Simulation summary

| crystal | space group | case | functional | remark | result |
|---|---|---|---|---|---|
| the reaction MoO2F2* → MoO2F* + F* on Mo(111) | - | - | harmonic transition-state theory on RPBE//rev-vdW-DF2 | no saddle, as the path falls straight to the products | log₁₀ of the forward rate constant k_f (s⁻¹) at 200 °C 10.2; log₁₀ of the forward rate constant k_f (s⁻¹) at 300 °C 10.7; log₁₀ of the forward rate constant k_f (s⁻¹) at 400 °C 11.0; 300 °C reverse rate constant per site at unit coverages, log10(k/s⁻¹) 5.1; log10 of the reactive sticking coefficient at 300 °C 0.0 |
| substitutional germanium impurity on a host site 2.2 Å below the stepped (211) face of iridium | - | - | RPBE on rescaled rev-vdW-DF2 geometries | the same calculation in rev-vdW-DF2 missed its lab check on pure metals | Ge_Ir defect formation energy with chemical potentials from solid Ge and solid Ir 0.13 eV; E_seg (vs. equivalent site 4.6 Å deep, negative when this site is preferred) -0.46 eV |
| polar o-ZrO₂ co-doped on the cation sublattice with Sc (12.5%) and Nb (12.5%) | - | zero stress, one Zr₂₄Sc₄Nb₄O₆₄ SQS supercell, coherent switching path through the t-phase | PBEsol | not checked against measurements | energy barrier for polarization reversal 40.1 meV per formula unit; energy difference between the reversed and initial states at fixed dopant positions -0.5 meV per formula unit; ½ΔP on switching, c-axis component 55.3 μC cm⁻² |
| elementary step SiI₃* + * → SiI₂* + I* on TaSi₂(101̄2) with Si termination | - | - | harmonic transition-state theory on RPBE//rev-vdW-DF2 | - | log₁₀ of the forward rate constant k_f (s⁻¹) at 200 °C 11.5; log₁₀ of the forward rate constant k_f (s⁻¹) at 300 °C 11.7; log₁₀ of the forward rate constant k_f (s⁻¹) at 400 °C 11.8 |
| amorphous indium-gallium oxide (1:5 In:Ga) | - | Ga atom (bonded to 5 O; to 6 O without the defect; 2.45 Å from the defect) at an O vacancy holding one H (charge -1; as H on metal; the missing O was bonded to 1 In and 2 Ga; nearest metals Ga at 1.9 Å, In at 2.0 Å, Ga at 2.4 Å, Ga at 3.4 Å and Ga at 3.6 Å) | r2SCAN | not checked against measurements; a learned potential made the glass; metals trap two of the electrons, and in HSE06 such forms are almost never as stable as charge +1; without the cell's charged background, about 0.2 eV higher per unit of positive charge; with the core hole its sign may differ | Ga 1s binding energy shift without final-state effects, relative to the Ga average in the defect-free film -0.25 eV; Ga 1s binding energy shift without final-state effects, relative to the same atom in the absence of the defect -0.11 eV |
| NbRh3 | Pm-3m | - | LAK | not checked against measurements | resistivity–mean free path product, constant-λ approximation 9.54 ×10⁻¹⁶ Ω m² |
| contact between two (111) faces of Al₃Sc in the L12 structure with 11.5 carbon atoms per square nanometer in between | - | aligned leads with parallel close-packed rows, layers given bottom to top | LAK + Landauer transport | the same calculation in r2SCAN missed its lab check on sharp joins of pure metals; an idealized interface | RA 3.01 fΩ m²; average probability of electron reflection 61.9 %; G/A (Landauer) 0.2057 ×10¹⁵ S/m² |
| amorphous Si3N4 with 4.3 NH2 and 4.3 NH per nm² | - | reaction [C2H3O2]* + Hf(NEtMe)4 → NEtMe* + [C2H3O2]Hf(NEtMe)3 (Hf(NEtMe)4 = tetrakis(ethylmethylamido)hafnium) at a full inhibitor layer of acetic acid (bound by AcOH + NH2* → C2H3O2* + NH3; 4.3 per nm²), 1.16 nm² cell, gas at 10 Pa | transition-state theory on HSE06-D3(BJ)//r²SCAN+rVV10 | not checked against measurements; crowded by its periodic images; from a constrained structure, not a true saddle; its edge-sharing tetrahedra may be unusually reactive; one patch of a glass that a learned potential made; the slab has a lower form; with estimated vibrations | log₁₀ of the net reaction rate per surface site (s⁻¹) at 150 °C, side reactions ignored -31.5; log₁₀ of the net reaction rate per surface site (s⁻¹) at 250 °C, side reactions ignored -26.8; log₁₀ of the net reaction rate per surface site (s⁻¹) at 350 °C, side reactions ignored -23.6 |
| Ru (ruthenium metal) | P6₃/mmc, #194 | decohesion at a (0001) layer of interstitial oxygen atoms, oxygen sheet concentration 3.95/nm², equivalent to 1 in every 4 primitive planar cells, neutral supercell, split at an interlayer distance of 2.13 Å | PBEsol on rescaled r²SCAN geometries | not checked against measurements | E_seg per O atom (bulk → relaxed cleavage surface, negative values weaken cohesion) -4.21 eV; relative change in relaxed W_sep vs. the pure crystal -43.8 %; relaxed cleavage energy (sum over both faces) 3.44 J m⁻² |
| monoclinic ZrO₂ (P21/c) alloyed with Ce at 6.25% of the metal sites | - | polar-phase (111) in-plane lattice, ε_∥ = +2%, this phase in its lowest-energy epitaxial orientation, single quasirandom Zr₃₀Ce₂O₆₄ supercell | r2SCAN | not checked against measurements | shortest pseudocubic lattice parameter 5.016 angstrom; intermediate axis length of the pseudocubic unit cell 5.173 angstrom; length of the longest pseudocubic cell edge 5.373 angstrom |
| β-gallia | - | O self-interstitial (Oᵢ), charge +1, at a 3-fold site of O, C1 symmetry, local vibrational mode: the only one, mainly a stretch of O-O | PBEsol at r²SCAN's lattice | its lab check passed, but had no case like this | harmonic frequency 1104 cm⁻¹ |
| formation of adsorbed atomic Zn and adsorbed N(CH₃)₂ from Zn(N(CH₃)₂)* on W(110) | - | - | optB88-vdW//rev-vdW-DF2 | this method puts whole depositions too far uphill | surface reaction energy ΔE, each adsorbate in its own cell -0.44 eV |